Simulation summary

Within WC, In<sub>2</sub>NAs (space group Pmc2<sub>1</sub>) is found to have a formation energy of -0.05 eV per atom.

PtPdSn4 (space group P4/mmm) was studied in r²SCAN, where its density of states within about 0.2 eV of the Fermi level equals 0.326 states/eV per atom.

Within MACE-MPA-0 (machine-learned potential), TaRu<sub>3</sub>AlZn (space group I4/mmm) is found to have a formation energy of -0.43 eV per atom.

bismuth indate (space group Pna2<sub>1</sub>) was studied in r²SCAN, where its lowest optical phonon at the zone centre (negative if imaginary) equals 62.71 cm⁻¹, its mean electronic relative permittivity equals 5.437 and its long-wavelength refractive index (mean over directions) equals 2.332.

Within HLE16, FrRb2Br3 (space group P-3m1) is found to have a theoretical band gap of 6.10 eV.

Within SOGGA, W<sub>4</sub>SeS<sub>3</sub>Te<sub>4</sub> (space group Cm) (remark: doubtful: it includes the strain energy of another functional's geometry) is found to have a formation energy of -0.44 eV per atom.

Within PBEsol+U, ZnIn2S2Se2 (space group C2) is found to have a theoretical band gap of 1.18 eV.

Within MACE-MPA-0 (machine-learned potential), dimagnesium titanate (space group P-3m1) is found to have a lowest optical phonon at the zone centre (negative if imaginary) of 75.01 cm⁻¹.